Simulation summary

1. Ti$_2$NbPd (P4/mmm, No. 123): HSE06 hybrid DFT DOS within ~0.4 eV of E$_F$ 0.721 states/eV per atom
2. InAu$_2$Sb (Pmmn, No. 59): MACE-MPA-0 (machine-learned potential) lowest optical phonon frequency at Γ (imaginary shown as negative) 26.96 cm⁻¹
3. Mg$_2$CdS$_2$Se (Cmc2$_1$, No. 36): HISS calculated smallest direct gap 3.869 eV
4. 1T-vanadium disulfide, Al$_\text{V}$ center, on 1 of 9 sublattice sites: HSE06+D3(BJ) DOS within ~0.4 eV of E$_F$ 0.201 states/eV per atom, electron spin polarization in an energy window around E$_F$ 79.19 %, total spin magnetic moment of the cell 7.05 Bohr magnetons, maximum local spin moment 1.340 Bohr magnetons
5. (11$\bar{2}$0) beta-uranium disilicide surface (P6/mmm, No. 191), slab thickness = 8.0 Å: PBEsol+SOC (remark: doubtful: differences from other cells or methods may come from unequal k-meshes, smearings or other settings) magnetization M 0.4 μ_B/atom
6. InSiTe$_{3}$ (P-31m), erbium replacing indium, 1-in-6 replacement: HISS (remark: doubtful) calculated maximum gap around the Fermi energy 1.153 eV, calculated energy of the lowest unoccupied state relative to the highest occupied state 1.153 eV
7. Sc$_3$VRu$_4$ (P4/mmm, No. 123): PET-OMat-S (machine-learned potential) (remark: without LO-TO splitting) highest Γ-point phonon frequency 325 cm⁻¹
8. In$_2$Al$_5$As$_6$Sb (R3m, No. 160): HSE06 hybrid DFT calculated energy of the lowest unoccupied state relative to the highest occupied state 0.483 eV
9. TiTaN (P3m1), Zr substituting for Ti, 25% Zr: PBEsol+DMFT maximum dynamically screened moment of a d shell in the paramagnetic state 0.077 Bohr magnetons, largest instantaneous d-electron local moment 1.484 Bohr magnetons
10. (100) Ti$_4$TaN$_4$ surface (I4/m, No. 87), slab thickness = 10.0 Å: MACE-MPA-0 (machine-learned potential) surface energy per unit area 2.1 J/m^2
11. LiVO2 (I41/amd), neutral Li interstitial, 32-atom cell: DFT (PBEsol) DOS within ~0.4 eV of E$_F$ 0.462 states/eV per atom, total spin magnetic moment of the cell 0.000 Bohr magnetons, maximum local spin moment 1.324 Bohr magnetons
12. Ga6Al2AsSb7 (P3m1), neutral Ga vacancy (site 5 of 6), 48-atom cell, from the pure elements: r²SCAN+D3(BJ)-ATM (remark: doubtful: it includes the strain energy of another functional's geometry) E$_{form}$ 2.8 eV
13. Ag2CdSiS3Te (Cm), (010) surface, 15.7 Å film: TM calculated smallest direct gap 1.415 eV
14. Sn2NiF6 (P-3), sheet, 1 layer: HSE06 hybrid DFT directional harmonic mean hole mass ⟨1/m$_h$*⟩⁻¹ 4.641 m0, maximum local spin moment 1.796 Bohr magnetons
15. AgBiSF$_2$ (Cmcm, No. 63): SG4 (remark: doubtful: it includes the strain energy of another functional's geometry) enthalpy of formation -1.3 eV atom⁻¹
16. FrCsTeCl$_6$ (F$\bar{4}$3m, No. 216): DFT (PBEsol) compression modulus 11 GPa
17. SrRh2Ga2 (I4/mmm), (100) surface, 8.6 Å film: HISS+SOC (remark: doubtful: it includes the strain energy of another functional's geometry) surface energy per unit area 1.4 J/m^2
18. CoRe2O8 (P-3), neutral O vacancy (1-fold site), 33-atom cell: PBEsol+DMFT maximum dynamically screened moment of a d shell in the paramagnetic state 2.787 Bohr magnetons, largest instantaneous d-electron local moment 2.840 Bohr magnetons
19. ZnB2CrO6 (R-3), neutral B-on-Zn antisite, 40-atom cell, from the pure elements: DFT (PBEsol) E$_{form}$ 0.0 eV
20. LiRuBi2O6 (P21/c), Sn substituting for Bi, 1 in 8: HSE06 hybrid DFT (remark: not the ground state) ΔE$_{sub}$ -1.1 eV
21. PbCdSn2Se2S2 (C2/m): PET-MAD-S 1.6 (machine-learned potential) isotropic shear modulus μ (Hill approximation) 22.30 GPa, E$_{Hill}$ 58.09 GPa, largest normal-mode wavenumber at the simulation cell's Brillouin-zone center 214.7 cm⁻¹, Poisson's ratio (Voigt–Reuss–Hill average) 0.303, polycrystalline longitudinal elastic wave velocity v$_l$ 3.531 km s⁻¹, polycrystalline transverse sound velocity 1.878 km s⁻¹
22. S (C2/c): TASK calculated bandgap 1.8 eV; vs experimental value: S (Fddd): band gap 2.6 eV (300 K)
23. Ti5Ru4Al (P4/mmm), neutral Ti-on-Al antisite, 40-atom cell: HSE06 hybrid DFT DOS within ~0.4 eV of E$_F$ 0.300 states/eV per atom
24. In$_2$GaAlAs$_4$ (P$\bar{4}$m2, No. 115), Sb$_\text{As}$ center (next to 2 Ga and 2 In), on 1 of 16 sublattice sites: HISS+SOC calculated maximum gap around the Fermi energy 1.241 eV, calculated energy of the lowest unoccupied state relative to the highest occupied state 1.241 eV